First-principles data

Task: estimate the r2SCAN+D3(BJ)-ATM result for Cu9Zn2Ge (space group P4/mmm).
Answer: density of states within about 0.4 eV of the Fermi energy 0.276 states/eV per atom

Q: What does DFT (PBEsol) give for BaCu2InS4 (space group I-42m)?
A: The density of states within about 0.4 eV of the Fermi energy is 0.324 states/eV per atom.

Q: What does N12 give for a neutral vacancy on the gold sublattice (VAu) (next to 2 Ag and 10 Au) in Ag2Au7 (space group P-31m, trigonal) (27-atom host supercell) (remark: doubtful)?
A: The density of states within about 0.4 eV of the Fermi energy is 0.330 states/eV per atom.

Task: estimate the HISS result for a manganese-for-nickel substitution (MnNi) in NiRu2Sc3 (space group P4/mmm, tetragonal) (1 in every 4 substituted).
Answer: density of states within about 0.4 eV of the Fermi energy 0.362 states/eV per atom, spin polarisation near the Fermi level -3.99 %, net μ_spin per cell 3.827 μ_B and highest spin moment of any atom 4.232 μ_B

Task: estimate the r2SCAN+SOC result for NbSi2C3 (space group Cm).
Answer: density of states within about 0.4 eV of the Fermi energy 0.366 states/eV per atom

Q: What does r2SCAN meta-GGA give for neutral antisite ruthenium on the zinc sublattice (RuZn) in GaPdRuZn (space group F-43m, cubic) (32-atom host supercell)?
A: The density of states within about 0.4 eV of the Fermi energy is 0.457 states/eV per atom.

Q: What does r2SCAN+rVV10 give for Ni substituting for Al in YPd2Al3 (space group P6/mmm) (1 in 18)?
A: The density of states within about 0.4 eV of the Fermi energy is 0.434 states/eV per atom.

Task: estimate the r2SCAN+D3(BJ)-ATM result for neutral antisite magnesium on the strontium sublattice (MgSr) in BaMgO6SrTa (space group F-43m, cubic) (40-atom host supercell).
Answer: density of states within about 0.4 eV of the Fermi energy 0.690 states/eV per atom

Task: estimate the HSE06 hybrid DFT result for a cobalt-for-zinc substitution (CoZn) in AlInZnZr (space group Pmmm, orthorhombic) (1 in every 8 substituted).
Answer: density of states within about 0.4 eV of the Fermi energy 0.236 states/eV per atom, spin polarisation near the Fermi level -1.16 %, net μ_spin per cell 1.893 μ_B and highest spin moment of any atom 1.991 μ_B

Q: What does HSE06 hybrid DFT give for neutral antisite carbon on the silicon sublattice (CSi) (site 2 of 6) in CSi6Sn (space group P3m1, trigonal) (32-atom host supercell) (remark: doubtful)?
A: The density of states within about 0.4 eV of the Fermi energy is 0.121 states/eV per atom.

Task: estimate the HSEsol result for a sulfur-for-phosphorus substitution (SP) (7-fold site) in P7Ru12Sc2 (space group P-6, hexagonal) (1 in every 14 substituted).
Answer: density of states within about 0.4 eV of the Fermi energy 0.268 states/eV per atom

Q: What does rev-vdW-DF2 give for AsPdY (space group P4/nmm, tetragonal)?
A: The density of states within about 0.4 eV of the Fermi energy is 0.152 states/eV per atom.

Task: estimate the HSE06 hybrid DFT result for BLa2Pd6Sn (space group C2/m, monoclinic).
Answer: density of states within about 0.4 eV of the Fermi energy 0.410 states/eV per atom

Task: estimate the DFT (PBEsol) result for a palladium-for-tantalum substitution (PdTa) in Heusler AlCo2Ta (1 in every 8 substituted).
Answer: density of states within about 0.4 eV of the Fermi energy 0.666 states/eV per atom, spin polarisation near the Fermi level 5.91 %, net μ_spin per cell 11.14 μ_B and highest spin moment of any atom 0.745 μ_B

Q: What does r2SCAN meta-GGA give for Ag2BeGeTe4 (space group Fmm2, orthorhombic)?
A: The density of states within about 0.4 eV of the Fermi energy is 0.264 states/eV per atom.

Task: estimate the r2SCAN+SOC result for Al2WZn (space group I-4m2, tetragonal).
Answer: density of states within about 0.4 eV of the Fermi energy 0.146 states/eV per atom

Q: What does r2SCAN+rVV10 give for Rh substituting for Co in Mn3Co (space group P4/mmm) (1 in 8) (remark: doubtful: it relaxed to a cell whose proportions differ from the given one's by over 8%)?
A: The density of states within about 0.4 eV of the Fermi energy is 0.734 states/eV per atom, the spin polarisation near the Fermi level is -44.49 %, the net μ_spin per cell is 103 μ_B and the highest spin moment of any atom is 4.123 μ_B.

Task: estimate the HISS result for Y substituting for Sc (next to 4 As and 2 Se) in Sc5As2Se2 (space group Cmce) (1 in 20).
Answer: density of states within about 0.4 eV of the Fermi energy 0.553 states/eV per atom

Task: estimate the r2SCAN+SOC result for a tin-for-germanium substitution (SnGe) in AuCuGe2Sr (space group I-4m2, tetragonal) (1 in every 10 substituted).
Answer: density of states within about 0.4 eV of the Fermi energy 0.317 states/eV per atom

Task: estimate the DFT (PBEsol) result for a tungsten-for-arsenic substitution (WAs) in AsCu3S2Se2 (space group Fmm2, orthorhombic) (1 in every 4 substituted).
Answer: density of states within about 0.4 eV of the Fermi energy 0.294 states/eV per atom

Task: estimate the BEEF-vdW result for AuCu4 (space group Immm).
Answer: density of states within about 0.4 eV of the Fermi energy 0.287 states/eV per atom

Q: What does HISS give for a magnesium-for-nickel substitution (MgNi) in β-nickel monoaluminide (1 in every 16 substituted)?
A: The density of states within about 0.4 eV of the Fermi energy is 0.274 states/eV per atom.

Task: estimate the LDA+U result for diiron trioxide (Fe2O3) (space group R-3c, rhombohedral).
Answer: density of states within about 0.4 eV of the Fermi energy 0.211 states/eV per atom, spin polarisation near the Fermi level -2.56 % and highest spin moment of any atom 4.184 μ_B
Experimentally, it has an ordered moment of 5 μB (α, corundum, for Fe).

Task: estimate the DFT-LDA result for a neutral vacancy on the titanium sublattice (VTi) (next to 6 Al and 6 Ti) in AlTi2 (space group P-62m, hexagonal) (36-atom host supercell).
Answer: density of states within about 0.4 eV of the Fermi energy 0.998 states/eV per atom